DFT results

Compound; Case; Functional; Remark; Work function [eV]
MoZrTaS₆; nanosheet; r²SCAN; doubtful; 5.69
HfTaS2Te2; sheet, -0.5% biaxial strain in its plane; r²SCAN+rVV10; -; 4.67
CuCdAsBr; nanosheet; r²SCAN+D3(BJ); doubtful; 5.29
Zr₂S₂SeTe; nanosheet; PBE; -; 4.97
HfSTe; nanosheet, fixed ReSTe cell; revPBE; doubtful; 3.77
VSSe; nanosheet; PBEsol; doubtful; 5.47
CuNiBr₄; nanosheet; PBEsol; doubtful; 5.93
TiSeTe; nanosheet; LDA; doubtful; 5.21
HfTaSe2Te2; sheet; PBEsol; doubtful; 4.72
HfTaTe₄; nanosheet; PBEsol; -; 4.52
SnMoS₂Se₂; nanosheet; PBE; -; 5.77
TiSnS2Se2; sheet, +0.5% biaxial strain in its plane; PBE; -; 5.80
NbSSe; nanosheet; MS2; doubtful; 5.02
FeSe; nanosheet; WC; doubtful; 4.41
NbS₂; nanosheet, in-plane ε_xx = ε_yy = +3%; PBE; -; 6.13
SnCdSeTe; nanosheet; rev-vdW-DF2; doubtful; 4.63
TaSnS₄; nanosheet, uniaxial strain of -0.75% in the sheet plane, transverse to the shortest primitive vector; PBEsol; -; 5.48
CuCl₂; nanosheet, uniaxial strain of -1.5% in the sheet plane, transverse to the shortest primitive vector; PBE; -; 6.47
ZrTe₂; nanosheet; HSE06; doubtful: this k-mesh is coarse for a metal; 4.87
PdNb₂S₆; nanosheet, in-plane ε_xx = ε_yy = +3.6%; PBEsol; -; 5.86
Nb₂SeTe₃; nanosheet, uniaxial ε = +0.8% along the shortest lattice translation; PW91; -; 5.14
Hf₂SSe₂Te; nanosheet; optB86b-vdW; doubtful; 5.16
MoReTe₄; nanosheet; r²SCAN; -; 4.53
NbSe2; sheet; PBEsol; -; 4.96